| Crystal | Symmetry | Functional | Result |
|---|---|---|---|
| BaAg₂SiSe₄ | I222 | r2SCAN+rVV10 | occupied Se 4p band center relative to the valence band maximum -3.65 eV |
| TlAgSnBr₆ | P3̄1c | r2SCAN+rVV10 | occupied Sn 5s band center relative to the valence band maximum -8.28 eV; occupation n_5p per Sn atom 1.9; occupation n_4p per Br atom 5.3; occupied Br 4p band center relative to the valence band maximum -2.41 eV |
| KGdGeSe₄ | P2₁ | r2SCAN+rVV10 | occupied Ge 4s band center relative to the valence band maximum -9.41 eV; occupation n_4p per Ge atom 2.3; occupation n_4p per Se atom 4.6; occupied Se 4p band center relative to the valence band maximum -1.85 eV |
| RbCeAgS₃ | Cmcm | r2SCAN+rVV10 | occupied Ce 4f band center relative to the valence band maximum -0.72 eV; occupation n_3p per S atom 4.7; occupied S 3p band center relative to the valence band maximum -1.81 eV |
| KAgHfSeS₂ | P2₁/m | r2SCAN meta-GGA | occupied Se 4p band center relative to the valence band maximum -2.68 eV; occupation n_3p per S atom 4.8; occupied S 3p band center relative to the valence band maximum -3.39 eV |
| Rb₂AgTaSe₄ | Fddd | r2SCAN+rVV10 | occupied Se 4p band center relative to the valence band maximum -1.94 eV |
| Ag₆PbCl₈ | R3̄ | r2SCAN meta-GGA | occupied Cl 3p band center relative to the valence band maximum -2.80 eV |
| KCaSbS₄ | P2₁/m | r2SCAN+rVV10 | occupied S 3p band center relative to the valence band maximum -1.70 eV |
| olivine Lu₂ZnS₄ | - | r2SCAN meta-GGA | occupied S 3p band center relative to the valence band maximum -2.08 eV |
| TlAg3HfTe4 | P-43m | r2SCAN+rVV10 | occupied Hf 5d band center relative to the valence band maximum -2.22 eV; occupation n_5s per Te atom 1.8; occupied Te 5s band center relative to the valence band maximum -10.86 eV; occupation n_5p per Te atom 4.6; occupied Te 5p band center relative to the valence band maximum -2.27 eV |
| InTe | P6̄m2 | r2SCAN+rVV10 | occupied Te 5p band center relative to the valence band maximum -2.80 eV |
| Tl₃BrCl₂ | Immm | r2SCAN+rVV10 | occupied Cl 3p band center relative to the valence band maximum -2.37 eV |
| RbAgLaBr5 | C2/c | r2SCAN+rVV10 | occupied La 4f band center relative to the valence band maximum -1.31 eV; occupation n_4p per Br atom 5.5; occupied Br 4p band center relative to the valence band maximum -1.77 eV |
| Y₂In₃PuTe₆ | C2/m | r2SCAN+rVV10 | occupied Pu 5f band center relative to the valence band maximum -1.15 eV; occupation n_5s per Te atom 1.7; occupied Te 5s band center relative to the valence band maximum -11.29 eV; occupation n_5p per Te atom 4.5; occupied Te 5p band center relative to the valence band maximum -2.85 eV |
| Ba₃In₂Sb₄ | Pnnm | r2SCAN+rVV10 | occupied Sb 5s band center relative to the valence band maximum -8.71 eV; occupation n_5p per Sb atom 4.3; occupied Sb 5p band center relative to the valence band maximum -1.71 eV |
| Rb₂TlAgBr₆ | P2₁/c | r2SCAN+rVV10 | occupied Ag 4d band center relative to the valence band maximum -2.64 eV; occupation n_4p per Br atom 5.5; occupied Br 4p band center relative to the valence band maximum -1.92 eV |
| K₃InSe₃ | C2/m | r2SCAN+rVV10 | occupied Se 4p band center relative to the valence band maximum -0.95 eV |
| Ba3LuSb3 | C2/c | r2SCAN+rVV10 | occupied Sb 5s band center relative to the valence band maximum -8.50 eV; occupation n_5p per Sb atom 4.6; occupied Sb 5p band center relative to the valence band maximum -1.66 eV |
| CdSb₂S₄ | C2/m | r2SCAN+rVV10 | occupied S 3p band center relative to the valence band maximum -2.59 eV |
| Tl₃CoCl₅ | I4/mcm | r2SCAN+U+rVV10 | occupied Cl 3p band center relative to the valence band maximum -2.21 eV |
| CeSeBr | P2₁/c | r2SCAN+rVV10 | occupied Br 4p band center relative to the valence band maximum -3.73 eV |
| La₃TeI₇ | P3m1 | r2SCAN+rVV10 | occupied Te 5p band center relative to the valence band maximum -0.46 eV; occupation n_5p per I atom 5.3; occupied I 5p band center relative to the valence band maximum -1.49 eV |
| Pb2TcBr8 | C2/m | r2SCAN+rVV10 | occupied Br 4p band center relative to the valence band maximum -1.98 eV |
| Hg₂NpBr₄ | P1̄ | r2SCAN+U | occupied Br 4p band center relative to the valence band maximum -2.55 eV |